Simulation summary

a Ge dangling bond (backed by three Ge) near the interface of GeO2 on Ge(001), 1.5 Å into the Ge from interface 2, total charge 0, reaction: Ge-H → H in one of that atom's back bonds / HISS (remark: one path at one site in one model; the bonds that change differ from those named; not checked against measurements) / forward barrier 1.26 eV / reverse barrier 0.51 eV / reaction energy (final less initial state) 0.75 eV
Ge dangling bond with mixed back-bonding (two Si, one Ge) near SiO$_{2}$-covered relaxed Si$_{0.5}$Ge$_{0.5}$(001), 0.9 Å into the Si0.5Ge0.5 from interface 1, total charge 0, reaction: Ge• + HF → Ge-F + H / LC-ωPBE (remark: one path at one site in one model; the released atom ends up bonded, not free; not checked against measurements) / forward barrier 1.62 eV
silicon dangling bond with two Si neighbors and one O neighbor, near the interface between Si(001) and Al$_{2}$O$_{3}$, 0.6 Å into the Si from interface 1, the upper (001) face of Si against Al2O3, total charge 0, reaction: Si-H + H2O → Si-OH + H2 / HISS (remark: one path at one site in one model; not checked against measurements) / forward barrier 1.42 eV / reverse barrier 1.34 eV / reaction energy (final less initial state) 0.08 eV
Si dangling bond with one Ge, one O and one Si neighbour near the interface of HfO$_{2}$/SiO$_{2}$ on (001)-oriented Si$_{0.75}$Ge$_{0.25}$ strained to Si, 0.6 Å into the Si0.75Ge0.25 from interface 1, the upper (001) face of Si0.75Ge0.25 against SiO2, total charge 0, reaction: Si• + HF → Si-F + H / LC-ωPBE (remark: one path at one site in one model; the released atom ends up bonded, not free; an end point may not be fully relaxed; the reactants have a lower arrangement; not checked against measurements) / forward barrier 1.36 eV / reaction energy (final less initial state) -0.81 eV
O_3≡Si• defect near the interface of SiO$_{2}$ on the polar faces of 4H-SiC, 4.6 Å into the amorphous SiO2 from interface 1, the Si face, (0001), of 4H-SiC against SiO2, total charge 0, reaction: Si-H → bare Si + H on a nearby anion / DFT (r2SCAN) (remark: one path at one site in one model; the same calculation in HSE06 missed its lab check) / forward barrier 3.64 eV / reverse barrier 1.24 eV / reaction energy (final less initial state) 2.40 eV
Si dangling bond back-bonded to three Si atoms near the HfO$_{2}$/Si(001) interface, 0.6 Å into the Si from interface 1, the upper (001) face of Si against HfO2, total charge 0, reaction: Si• + H2 → Si-H + H / hybrid DFT (HSE06) (remark: one path at one site in one model; the released atom ends up bonded, not free; this method missed its lab check) / forward barrier 1.02 eV / reverse barrier 0.75 eV / reaction energy (final less initial state) 0.27 eV
Si dangling bond (backed by two Si and one O) near the interface of SiO2 on Si(001) (model 3), 0.7 Å into the Si from interface 2, total charge 0, reaction: Si• + H2O → Si-OH + H / HISS (remark: one path at one site in one model; the released atom ends up bonded, not free; an end point may not be fully relaxed; more than one step, with one saddle converged; not checked against measurements) / forward barrier 0.06 eV
threefold-coordinated As with a dangling bond, bonded to one As, one Ga and one In, near the interface of Al$_{2}$O$_{3}$ on the As-terminated In$_{0.5}$Ga$_{0.5}$As(001) surface, 1.4 Å into the In0.5Ga0.5As from interface 2, the lower As-terminated (001) face of In0.5Ga0.5As against Al2O3, total charge 0, reaction: As-H → bare As + H on a nearby anion / HISS (remark: one path at one site in one model; not checked against measurements) / forward barrier 0.77 eV / reverse barrier 0.20 eV / reaction energy (final less initial state) 0.56 eV
Si dangling bond back-bonded to three Si atoms near the Si$_{2}$N$_{2}$O/Si(001) interface, 1.0 Å into the Si from interface 2, total charge 0, reaction: Si-H → H in one of that atom's back bonds / RPBE (remark: one path at one site in one model; the same calculation in HSE06 missed its lab check) / forward barrier 1.54 eV / reverse barrier 0.21 eV / reaction energy (final less initial state) 1.34 eV
a regular Si-O bond near the interface of SiO2 on the polar faces of GaN, 1.3 Å into the amorphous SiO2 from interface 1, the Ga face, (0001), of GaN against SiO2, total charge 0, reaction: Si-O + HF → Si-F + H-O / r2SCAN+rVV10 (remark: one path at one site in one model; not checked against measurements) / forward barrier 1.98 eV / reverse barrier 2.28 eV / reaction energy (final less initial state) -0.30 eV
silicon dangling bond with two N neighbors and one O neighbor, near the interface between Si(001) and Si$_{4}$O$_{5}$N$_{2}$, 1.9 Å into the amorphous Si4O5N2 from interface 1, total charge 0, reaction: Si-H + HCl → Si-Cl + H2 / hybrid DFT (HSE06) (remark: one path at one site in one model; not checked against measurements) / forward barrier 1.89 eV / reverse barrier 2.14 eV / reaction energy (final less initial state) -0.25 eV
threefold-coordinated N with a dangling bond (bonded to two Si and one Al) near Si$_{3}$N$_{4}$/Al$_{0.25}$Ga$_{0.75}$N interfaces on polar Al$_{0.25}$Ga$_{0.75}$N faces, 1.2 Å into the amorphous Si3N4 from interface 1, the metal face, (0001), of Al0.25Ga0.75N against Si3N4, total charge 0, reaction: N-H + H′2 → N-H′ + HH′ / RPBE (remark: one path at one site in one model; an end point may not be fully relaxed; more than one step, with one saddle converged; not checked against measurements) / forward barrier 1.25 eV